Compound & Space group & System & Method & Remark & Result \\
\hline
Nb in place of one Mo atom 4.4 Å below the Mo(110) surface & - & - & BEEF-vdW on rescaled rev-vdW-DF2 geometries & the same calculation in rev-vdW-DF2 missed its lab check on pure metals & substitution energy of Nb for Mo relative to bulk Nb and bulk Mo -0.39 eV \\
interstitial Cl in amorphous In-Ga-Zn-O with an In:Ga:Zn atomic ratio of 2:1:1 & - & at a site hosting a chloride anion at q = -1, Cl coordinated to In (2.42 Å) and Ga (2.61 Å), EF = EC, ½Cl2 reference & DFT (r2SCAN) & a learned potential made the glass; not checked against measurements; one site in one model & defect formation energy, q = -1 -0.87 eV \\
Ge-substituted anatase TiO2 (1 Ge on Ti sites per 8 formula units) & - & P-42m symmetry, no external stress, undistorted anatase cell axes, a ≤ b & DFT (LDA) & the same calculation in PBEsol on the r2SCAN+rVV10 structure missed its lab check & optical dielectric constant ε_opt (E ∥ a) 6.46; ε∞ along b 6.46; ε∞ (E ∥ c) 6.06 \\
OH-terminated amorphous SiO2 (4.1 OH nm⁻²) & - & band of the O-H stretch of hydrogen-bonded OH bonded to Si (the 2nd highest in wavenumber of 3 such; one mode per cell) at the reacting site before the step O-H* + HfCl4 → O-HfCl3* + HCl, simulation cell of 1.5 nm² & r2SCAN+rVV10 & one small patch, and a learned potential made the glass & d_avg of the bonds involved in the stretching mode 0.972 Å; longitudinal interatomic force constant (Cartesian IFC) of the bond 44.3 eV/Å²; d(H···O) 1.89 Å \\
gaseous VBr3 & - & name: vanadium tribromide & PBE0-D3(BJ)//ωB97X-D3(BJ) & the singlet is spin-contaminated, so the true gap is probably about twice this & singlet energy relative to the triplet (without ZPE) 0.41 eV \\
wurtzite Ga0.75Sc0.25N with 4.17% Lu on the cation sublattice & - & fully relaxed Ga34Sc12Lu2N48 supercell, one special quasi-random structure & r2SCAN+rVV10 & not checked against measurements & a lattice parameter 3.291 Å; lattice parameter c 5.199 Å \\
Ta(CO)4 adsorbed on (10-11)-oriented ε-TaN terminated by nitrogen atoms & - & - & optB88-vdW//rev-vdW-DF2 & the same calculation in rev-vdW-DF2 missed its lab check & formation energy relative to Ta(s), CH4(g), H2O(g) and H2(g) 3.08 eV \\
adsorbed MoCl5 + adsorbed Si → adsorbed MoCl4 + adsorbed SiCl on Si-terminated Mo3Si(110) & - & - & harmonic transition-state theory on rev-vdW-DF2 & this method missed its lab check on barriers; a lower path, on which other bonds change too, may exist & log10 k_fwd (s⁻¹ per site, unit coverages) at 200 °C 5.8; log10 k_fwd (s⁻¹ per site, unit coverages) at 300 °C 7.0; log10 k_fwd (s⁻¹ per site, unit coverages) at 400 °C 7.9; lg(k_rev/s⁻¹) at 300 °C, site-normalised, unit coverages 4.2 \\
Pd5HgP & P4/mmm & at the r2SCAN equilibrium geometry & r2SCAN + Boltzmann transport with a constant mean free path & this method missed its lab check; the mean Hall coefficient's sign depends on the scattering that is assumed & ordinary RH at 295 K (H ∥ a, low-field limit, negative if electron-like) 1.59 ×10⁻¹⁰ m³/C; 295 K low-field ordinary Hall coefficient (B along c, electrons negative, holes positive) 1.10 ×10⁻¹⁰ m³/C; orientationally averaged weak-field ordinary Hall coefficient at 295 K 1.43 ×10⁻¹⁰ m³/C \\
isolated Se atom on suspended monolayer h-BN with one B monovacancy & - & - & RPBE-D3(0) on r2SCAN+rVV10 geometries & r2SCAN+rVV10 missed the one such barrier measured; only between two bound sites, not for getting free; leaving the opening costs more; partly strain, at r2SCAN+rVV10's lattice constant & activation barrier for migration from the landing site through the 2D layer 3.42 eV \\
CF3C(O)CC(CF3)O(ads) → CC(CF3)O(ads) + CF3CO(ads) on Ru(0001) & - & - & rev-vdW-DF2 & not checked against measurements & ΔEr (each adsorbed species calculated separately) -0.11 eV \\
clean Si(001)-(2×1) & - & reaction BH3(g) → BH2* + H* (dissociative adsorption; BH2 goes to the As atom and H to the Si atom) at the two atoms of one dimer (bare Si and bare As), surface supercell of 2.36 nm² & rev-vdW-DF2//r2SCAN+rVV10 & r2SCAN+rVV10 missed its lab check on barriers; a barrierless path may exist; a higher saddle may lie on the way; the saddle may be that of another motion & ETS relative to separated reactants -0.94 eV \\
gaseous InEt2(hmds) & - & name: (bis(trimethylsilyl)amido)diethylindium (INCA-1) & ωB97M-V//ωB97X-D3(BJ) & - & N(2p) character of the hole left by vertical ionisation 62 %; C(2p) character of the hole left by vertical ionisation 28 %; C(2s) character of the hole left by vertical ionisation 4 %; root-mean-square (RMS) radius of the orbital from which the electron is removed in vertical ionization 2.1 Å \\
amorphous indium gallium zinc oxide with an atomic ratio of In:Ga:Zn = 1:2:1 & - & O atom (neighbours Ga at 1.84 Å (which has 3 O), Ga at 1.90 Å (4 O), Ga at 1.92 Å (4 O); 2.83 Å from the defect) at an O vacancy (charge +1; the missing O was bonded to 3 Ga; nearest metals Ga at 1.8 Å, Ga at 1.9 Å, Ga at 2.1 Å, Zn at 2.7 Å and Ga at 3.6 Å) & HSE06 on r2SCAN geometries & a learned potential made the glass; this form is never the stable one in HSE06 & site-projected s spin magnetisation (PAW sphere) 0.007 electrons; p-projected spin density integrated over the atomic PAW sphere 0.054 electrons \\
aqueous cleavage of the As-O bond of As(OH)2-OAs(OH)2 (a cluster model of the native oxide of a III-V compound of As) by HF with H3O⁺ & - & microsolvated by 3 additional H2O, c(preassociated etchant) = 1 mol/L, direct path without an adduct & ωB97M-V/SMD//B3LYP-D4 & this method missed its lab check & effective activation Gibbs energy at 25 °C (maximum rise above the lowest preceding minimum, reactants included) 51.2 kJ mol⁻¹; log10 k (Eyring, per bond, k in s⁻¹, 25 °C, 1 M preassociated etchant) 3.8 \\
e + SnH3(NH2) → NH2 + SnH3+ + 2e (dissociative ionization, gas phase) & - & - & CCSD(T)//ωB97X-D3(BJ) & not checked against measurements & thermochemical reaction threshold ΔE(0 K) 10.77 eV \\
SiO2 on the (0001) and (000-1) surfaces of 4H-SiC & - & C atom (bonded to 1 H at 1.11 Å and 3 Si at 1.90 to 1.91 Å; bonded to the added H; 3.6 Å into the 4H-SiC from the interface at the Si face (0001) of 4H-SiC) at interstitial H (charge +1; 4.5 Å into the 4H-SiC from the interface at the Si face (0001) of 4H-SiC) in a stack & HSE06 ΔSCF & atoms' shifts narrowly missed their lab check; one small model of the interface & C 1s binding energy minus its average over interior sites of the 4H-SiC without the defect 1.30 eV \\
isolated neutral Lu–Au atom pair & - & lowest-lying electronic state obtained & scalar-relativistic r2SCAN & - & energy of the highest occupied orbital at an internuclear distance of 1 Å -4.24 eV; energy of the highest occupied orbital at an internuclear distance of 1.1 Å -4.09 eV; energy of the highest occupied orbital at an internuclear distance of 1.2 Å -3.93 eV; energy of the highest occupied orbital at an internuclear distance of 1.3 Å -3.74 eV; energy of the highest occupied orbital at an internuclear distance of 1.4 Å -3.83 eV; energy of the highest occupied orbital at an internuclear distance of 1.5 Å -3.57 eV \\
dissociative electron attachment to gas-phase SnF2Br yielding F⁻ and SnFBr & - & - & ωB97M-V//ωB97X-D3(BJ) & not checked against measurements & thermochemical reaction threshold ΔE(0 K) -0.51 eV \\
As2Se3 & C2/m & W_As, 4i Wyckoff site, 6 Se neighbours, mean distance 2.68 Å & r2SCAN+rVV10 & - & nearest-neighbour distance dNN of W (neighbour: As), charge -4 2.39 Å; W dopant offset from the lattice site at q = -4 0.51 Å \\
an isolated pair of neutral V and Br atoms & - & lowest electronic state found, relative to the separate atoms & scalar-relativistic PBE0 & not checked against measurements & E_int at R = 0.6 Å 761.9 eV; E_int at R = 0.7 Å 467.3 eV; E_int at R = 0.8 Å 293.5 eV; E_int at R = 0.9 Å 185.0 eV; E_int at R = 1 Å 117.3 eV; E_int at R = 1.1 Å 75.17 eV \\
interstitial F in amorphous In-Ga-Zn oxide (In:Ga:Zn = 2:2:1) & - & at a site where it rests at charge -1 as a fluoride ion, with F bonded to Zn at 2.05 Å, In at 2.25 Å, In at 2.30 Å, Fermi level at the conduction band minimum, against ½F2 & DFT (r2SCAN) & a learned potential made the glass; not checked against measurements; one site in one model & defect formation energy, q = -1 -3.92 eV \\
bare monoclinic WO3(001) & - & ordered monolayer of the carboxylic acid C7H6O2 (R-COOH → RCOO* + H*, R = phenyl, H* on a surface anion) & optB88-vdW on rev-vdW-DF2 geometries & not checked against measurements; a small difference, which magnifies errors; at one density or more, protons moved, so the layer isn't quite the equation's product & ΔE_rxn per additional molecule for a coverage change from 1.84 to 3.69 nm⁻² (exothermic if negative) -2.0 eV \\
3C-SiC (F-43m) with As on 3.12% of the C sites (1.5×10²¹ cm⁻³) & - & periodic array of neutral dopants, at the undoped r2SCAN lattice, no spin-orbit coupling & HSE06 on r2SCAN geometries & not checked against measurements & free-electron count per dopant 1; calculated energy gap of the pure host crystal 2.223 eV \\
amorphous Al2O3 with 7.2 OH per nm² & - & reaction [C6H5N]H* + Mo(NMe2)4 → [C6H5N]Mo(NMe2)3* + HNMe2 (Mo(NMe2)4 = tetrakis(dimethylamido)molybdenum) at a full inhibitor layer of aniline (bound by aniline + OH* → C6H6N* + H2O; 4.5 per nm²), less one molecule per cell,, 1.11 nm² cell, gas at 10 Pa & transition-state theory on rev-vdW-DF2//r2SCAN+rVV10 & not checked against measurements; an unconfirmed saddle; its electronic state is in doubt; one patch of a glass that a learned potential made; the separated products may be too high; the slab has a lower form; with estimated vibrations & log10 of the net turnover frequency in s⁻¹ at 150 °C, neglecting competing reactions -29.1; log10 of the net turnover frequency in s⁻¹ at 250 °C, neglecting competing reactions -24.5; log10 of the net turnover frequency in s⁻¹ at 350 °C, neglecting competing reactions -21.4 \\
gas-phase dissociation TaCl(OEt) → Ta(OEt) + Cl & - & - & r2SCAN-D4//ωB97X-D3(BJ) & not checked against measurements; a ground state's spin is unsure & dissociation energy at 0 K 5.71 eV \\
reaction H2* → 2 H* on Al-terminated θ-CuAl2(001) precovered with 9.6 Cl per nm² & - & A = 1.46 nm² & optB88-vdW//rev-vdW-DF2 & not checked against measurements; the surface itself rearranges; the layer has a lower arrangement that the search missed; may include a further rebuilding of the surface & ΔEr (each adsorbed species calculated separately) -0.42 eV \\
a free-standing (110) film of 4 cation layers cut from tetragonal (P42/nmc) ZrO2 & - & indexed on a 3.6 × 3.6 × 5.2 Å cell, with 2 × (O replaced by 2 F) on each face per 26 Å² cell & r2SCAN+rVV10 & not checked against measurements; the film left that phase as it relaxed, and what it became depends on the search; the k-mesh can miss a band edge & IP (average of both sides) 7.83 eV; depth of the conduction band minimum below the vacuum level, averaged over both faces 3.41 eV; calculated band gap (counting any surface states) 4.43 eV \\
an isolated pair of neutral O and Os atoms & - & lowest electronic state found & scalar-relativistic r2SCAN & - & energy of the next electron configuration found above the lowest at 1.5 Å separation 0.15 eV \\
SiH3Br adsorbed on the Si-terminated (10-11) surface of hexagonal MoSi2 & - & - & detailed balance with unit sticking on rev-vdW-DF2 & this method missed its lab check on binding energies & log10 k_des (s⁻¹) at 200 °C 11.6; log10 k_des (s⁻¹) at 300 °C 12.1; log10 k_des (s⁻¹) at 400 °C 12.5 \\
polar orthorhombic (Pca21) HfO2 with Ba on 3.12% of the cation sites and Nb on 6.25% of the cation sites & - & stress-free, one quasi-random Hf29Nb2BaO64 cell, single domain, axis 1 the long one and 3 along the polarization as counted from fluorite & r2SCAN+rVV10 & not checked against measurements & elastic constant C44 92 GPa; elastic constant C55 92 GPa; elastic constant C66 130 GPa \\
InGaZnO4 & P2/m & F_i-F_O pair, cation-ordered supercell, global-minimum configuration found per charge state & hybrid DFT (HSE06) & the supercell may bias an open shell's anisotropy; not checked against measurements & change in formation energy per unit tensile biaxial strain in the (001) plane for charge state +2 with the Fermi level at the valence band maximum -102 meV/%; first derivative of the defect formation energy with respect to tensile strain, [100] uniaxial stress, q = +2, Fermi level pinned at the top of the valence band -46 meV/% \\